We ran HSE06-D3(BJ)//r²SCAN+rVV10 on the etch step (*O)3SiBr + HF(g) → (*O)3SiF + HBr(g) (HF replacing Br) on α-cristobalite SiO2(101) with 4.9 single silanols per nm² (1.63 nm² cell) (remark: r2SCAN+rVV10 missed its lab check on barriers) and found that its activation energy from the adsorbed state is 1.67 eV, its barrier height relative to the separated reactants is 1.15 eV and its backward barrier from the surface-bound products is 1.92 eV. We ran r²SCAN+rVV10 on the reaction N-H* + SnCl4 → N-SnCl3* + HCl on amorphous Si3N4 with 4.3 NH2 and 4.3 NH per nm² (1.16 nm² cell) (remark: this method missed its lab check on barriers; its edge-sharing tetrahedra may be unusually reactive; one patch of a glass that a learned potential made; the saddle may be that of another motion; the slab has a lower form) and found that its activation barrier from the adsorbed state is 0.75 eV, its TS energy relative to separated reactants is -0.86 eV and its greatest barrier out of a local minimum on the reaction path is 0.92 eV.